crystal & space group & case & theory & remark & result \\
\hline
ZrSnSe4 & - & 2D sheet, in-plane uniaxial ε = +2.4%, ⊥ shortest lattice translation & PBEsol & - & lattice constant a 3.692 Å; lattice constant b 6.858 Å; mean distance to the nearest neighbour 2.683 Å; height between the outermost atoms 3.168 Å; shortest distance from Se to its first shell of neighbours 2.673 Å; longest distance from Se to its first shell of neighbours 2.809 Å \\
Ge3C & Pmn21 & - & PBE & - & transverse speed of sound in a polycrystal 3.570 km/s; elastic Debye temperature 449.8 K \\
ordered Hg0.5Zn0.5S & P63mc & - & PBEsol & - & lattice constant a 3.950 Å; lattice constant c 13.15 Å; density 6.171 g/cm³; mean distance to the nearest neighbour 2.378 Å \\
zinc-blende chromium antimonide & F-43m & - & LDA & doubtful: it includes the strain energy of another functional's geometry & energy relative to the P63/mmc structure 677.0 meV/atom \\
MgZn2O3 & Imm2 & +1% uniaxial strain along [010] & vdW-DF & - & hole mass (harmonic mean over directions) 0.744 m_e \\
yttrium oxytelluride & I4/mmm & +1% isotropic strain within the (001) plane & r²SCAN & - & volume 19 Å³ per atom \\
Ga3SbS4 & I4/mmm & -4.5% biaxial strain in the (001) plane, other dimensions held & PBEsol & doubtful & density of states within about 0.2 eV of the Fermi level 0.424 states/eV per atom \\
Al3PAsSb & Cm & - & SevenNet-l3i5 (machine-learned potential) & - & lowest optical phonon at the zone centre (negative if imaginary) 84.94 cm⁻¹ \\
Nb2Ti3N5 & Immm & - & PBEsol & - & formation energy -1.7 eV per atom \\
ThCr2Si2-type LaCo2Si2 & I4/mmm & - & WC & - & density of states within about 0.2 eV of the Fermi level 0.803 states/eV per atom \\
Sc4N3F3 & C2 & -1% uniaxial strain along [100] & PBEsol & - & theoretical smallest direct gap 2.195 eV \\
LaYAl2O6 & P4/mmm & P = 1.5 GPa & r²SCAN & - & lattice constant a 3.725 Å; lattice constant c 7.449 Å; density 6.068 g/cm³; mean distance to the nearest neighbour 2.005 Å; shortest distance from Y to its first shell of neighbours 2.596 Å; longest distance from Y to its first shell of neighbours 2.634 Å \\